First-principles data

CuTbGe [P63mc, #186] / r2SCAN / enthalpy of formation -0.78 eV/atom
Cu2HgGeTe3Se [Cm] / r2SCAN+rVV10 / enthalpy of formation -0.16 eV/atom
ZrBiO4 [P-1, #2] / HSE06 / theoretical band gap E_g 2.26 eV
V2HfO6 (001) [C2/m, #12], on: cation, u: V 3 / r2SCAN+U with 3 eV on V (remark: with the H2O split) / E_ads(H2O) on a metal or metalloid ion -0.82 eV / adsorption energy difference (H2O minus NH3) at a metal or metalloid cation site 0.16 eV